DFT results

RhSi (Pnma), Li migration by the interstitial mechanism, axes b < a < c by r2SCAN meta-GGA → Bader charge on Li in the most stable configuration 0.79 e, Li magnetic moment in the lowest-energy configuration 0 μ_B, defect-induced volume change upon relaxation, lowest-energy state 7.9 Å3, shortest Li-Si distance in the lowest-energy state 2.14 Å, shortest Li-Rh distance in the lowest-energy state 2.33 Å
InGaZnO4 (indium gallium zinc oxide) (P2/m), Tc at the Ga position, Ga and Zn ordered in rows, charge 0, spin 2, about Cs symmetry, nucleus: In with 6 O at 2.14 to 2.22 Å, 3.64 Å from the atom with the most spin, mean of 2 alike by r2SCAN on HSE06 geometries (remark: the isotropic part lacks core polarization) → isotropic hyperfine coupling constant a_iso for ¹¹⁵In 26.6 MHz, axial component of the ¹¹⁵In hyperfine tensor, (A∥ − a_iso)/2 1.07 MHz
HfO2 (hafnium(IV) oxide) (Pca21), complex of Si at the Hf position and Ta at the Hf position, charge -2, spin 1/2, about C1 symmetry, nucleus: Ta with 7 O at 1.99 to 2.34 Å, part of the defect and with the most spin by r2SCAN on HSE06 geometries (remark: transition-metal guests' couplings missed their lab check; the electron may be partly the host's own; the orbital term is left out, and may be large; the isotropic part lacks core polarization; in a test radical the isotropic part was over 25% off the all-electron value) → dipolar hyperfine coupling constant of ¹⁸¹Ta (T in A∥ = a_iso + 2T) -63.2 MHz
clean MgO(100) surface, ordered monolayer of the sulfonic acid C6H6O3S (R-SO3H → RSO3* + H*, R = phenyl, H* on a surface anion) by rev-vdW-DF2 (remark: not checked against measurements; a small difference, which magnifies errors) → incremental reaction energy per added molecule (3.25 → 3.79 nm⁻², negative if exothermic) -2.6 eV, incremental reaction energy per added molecule (3.79 → 4.55 nm⁻², negative if exothermic) -1.0 eV
gas-phase reaction Ta(CH3O)(CH3)3Cl + CH3OH → Ta(CH3O)2(CH3)3 + HCl by ωB97M-V//ωB97X-D3(BJ) (remark: this method missed its lab check on activation energies) → ΔH‡(298 K) relative to separated reactants on the singlet surface 13.4 kJ/mol
aluminum substituting for hafnium near the interface of amorphous HfO2 on amorphous Al2O3, 1.1 Å into the amorphous HfO2 from interface 2, at a site bonded to 6 O, Fermi level at the VBM of amorphous HfO2, against fcc Al and hcp Hf by r2SCAN meta-GGA (remark: one site in one model; includes a wider rearrangement of the stack; not converged with the cell's size; not checked against measurements) → E_f (q = +1) 3.62 eV
OH-terminated amorphous Al2O3 (7.2 OH nm⁻²), N atom (in C12H33HfN4; bonded to 2 C and Hf; one of 3 alike) of reacted Hf(NEtMe)4 (turned into C12H33HfN4 (with H from the slab, on O)), surface coverage 0.45 nm⁻² by PBEsol ΔSCF on r2SCAN+rVV10 geometries (remark: not checked against measurements; one small patch, and a learned potential made the glass; the surface is metastable, as it has a lower form; other products may be lower) → ΔBE(N 1s) relative to N bonded to 2 C and 1 Hf in Hf(NEtMe)4(g) 0.07 eV
intermediate of the gas-phase reaction Mo(N(CH3)2)4 + cyclo[NHSiH2NHSiH2] → Mo(NHSiH2NHSiH2N(CH3)2)(N(CH3)2)3, singlet, with both the old and the new bonds; second reactant: a molecular model of a silazane ring of two Si; surface modeled: silicon nitride by ωB97X-D3(BJ) → Si-N internuclear distance for the bond formed in going from reactants to products 1.85 Å, Si-N Mayer bond order (bond formed by the reaction) 0.76
diamond-cubic Ge (Fd-3m), Te on Ge's site, charge +1, 1 unpaired electron by r2SCAN + T-matrix (remark: not checked against measurements; leaves out scattering by the defect's spin or reorientation; sensitive to a small gap between the defect's levels) → frequency of the lowest phonon-scattering resonance, sharp or broad, determined from scattering phase shifts 4.8 THz
α-cristobalite SiO2(101) with a single-silanol density of 4.9 nm⁻², loss peak (mostly the antisymmetric Si-O stretch of O bonded to two Si) in the infrared difference spectrum (after less before, reacting groups only, field normal to the surface, 20 cm-1 line width) of the step O-SiMe3* + SiH2(NEt2)2 → O-SiH2(NEt2)* + SiMe3(NEt2) (earlier: SiMe3(NMe2) binds at O-H and loses NMe2 as HNMe2), in-plane cell area of 1.6 nm² by r2SCAN+rVV10 (remark: such values missed their lab check in r2SCAN+rVV10; the product may have lower forms) → vibrational frequency in the harmonic approximation 1084 cm-1
cubic gallium monoarsenide, complex of C at the As position and a Li interstitial, charge 0, C3v symmetry, atom: the defect's Li, with 1 C, 3 As and 6 Ga as neighbours by r2SCAN meta-GGA → highest single-atom vibrational wavenumber with all other atoms frozen 386 cm-1, ν̃_E (intermediate-stiffness axis, all other atoms fixed) 385 cm-1, Einstein wavenumber along the softest principal axis (all other atoms fixed) 353 cm-1
AlN (P63mc), cleavage through a sheet of Bi on N sites in the (10-10) plane, wurtzite structure, 1.62 Bi per nm² or 1 per 4 primitive cells of the plane, neutral cell, cut between atomic planes 1.79 Å apart, with Al and N outermost on both sides by r2SCAN+rVV10 on r2SCAN geometries (remark: not checked against measurements; may depend on the slab's thickness) → relaxed ΔW_sep per Bi atom (bulk-to-surface E_seg, negative if embrittling) -7.86 eV, relative change in relaxed W_sep vs. the pure crystal -38.9 %, relaxed work of separation W_sep (both surfaces combined) 3.20 J/m²
Rh(111) (clean surface), ordered monolayer of the carboxylic acid C7HF5O2 (R-COOH → RCOO* + ½ H2, R = pentafluorophenyl), areal density 3.22 nm⁻², 2-molecule supercell by r2SCAN+rVV10 on rev-vdW-DF2 geometries (remark: this kind of calculation missed its lab check; such changes were mostly too negative) → change in work function after coating (Δφ) 0.01 eV
Cu3Pd intermetallic (Pm-3m), (111)-oriented surface, L12 structure, 17.0 Å slab, relaxed in the 1×1 cell, cut between atomic planes 2.12 Å apart, with Cu and Pd outermost on both sides, for the outermost Pd atom by r2SCAN meta-GGA → z − z_bulk (z along the outward surface normal) 0.03 Å, in-plane displacement from the bulk position 0.00 Å, Bader charge -0.36 e, shortest Pd-Cu interatomic distance 2.599 Å
Y adatom on free-standing O-doped 1H-MoTe2 monolayer (one upper-face Te replaced by O) by RPBE on r2SCAN+rVV10 geometries (remark: not checked against measurements; assumes that the spin changes freely; at its deepest site the atom has taken the place of one Mo, which it pushed off) → trans-sheet penetration energy barrier measured from the deepest adsorption or binding site 2.37 eV
W in place of one Al atom 5.7 Å below the Al-terminated NiAl(100) surface by rev-vdW-DF2 → height of the tungsten atom over the uppermost atoms of the pristine surface -5.70 Å, off-site displacement of W 0.02 Å, d_min(W–Ni) 2.50 Å, d_min(W–Al) 2.89 Å, q_Bader(W) 0.33 e, maximum atomic displacement d_max in the host 0.06 Å